crystal, space group, case, theory, result
Zn2CuAu, Pmmn, -, HSE06, theoretical band gap 0.00 eV
TaNb2Si2, P4/mbm, -, PET-MAD-S 1.6 (machine-learned potential), compression modulus 173 GPa
SnNiPtSc, F-43m, -, HSE06, compression modulus 150 GPa
cubic TiPbO3, -, -, HSE12, "theoretical direct gap E_g,dir 3.101 eV"
HfS, P6_3/mmc, -, SOGGA11, D(E) averaged from about 0.4 eV below to about 0.4 eV above E_F 0.342 states/eV per atom; Γ-point frequency of the computational cell's topmost phonon branch 326.8 cm⁻¹
AlIrHfMg, F-43m, -, LDA, VRH shear modulus G 73.89 GPa; Young's modulus (Voigt–Reuss–Hill average) 193.7 GPa; elastic stiffness constant C11 214.5 GPa; elastic stiffness constant C12 148.8 GPa; elastic stiffness constant C44 126.0 GPa
GaZr3N, Cmcm, -, HSE06, volume per atom 17.0 Å³/atom
AuAsO4, I-4, -, PBEsol, heat of formation -0.70 eV per atom
Zn3Cd2O5, Cm, [100] axis strained uniaxially by -2.4%, r²SCAN, volume per atom 13.3 Å³/atom
BeCd2Zn3Te6, P3m1, -, LDA, direction-averaged hole mass m_h (harmonic mean) 0.234 mₑ
CoPtSi, F-43m, -, r²SCAN, D(E) averaged from about 0.2 eV below to about 0.2 eV above E_F 0.444 states/eV per atom; average v_F 6.550 10⁵ m/s; intraband plasma frequency ω_p (isotropic average) 6.296 eV; mean ρ_0 × λ over crystal directions 8.823 10⁻¹⁶ Ω m²
TiZrHf4N4, P2/m, -, HSE12+SOC, theoretical band gap 0.00 eV